Formula & Space group & Case & Theory & Remark & Result \\
\hline
Fe$_2$CoPtNi$_2$ & P4mm & -1.6% (110) biaxial strain & DFT-HSE06 & doubtful: it relaxed to a cell whose proportions differ from the given one's by over 8% & computed band gap 0.00 eV \\
LaPtGa$_3$ & I4mm & - & DFT-r2SCAN & - & ρ$_{calc}$ 8.997 g/cc; avg. NN distance r$_{NN}$ 2.636 Å; cell parameter a 4.364 Å; unit cell dimension c 10.53 Å; mean first-shell distance at the Ga site 2.614 Å \\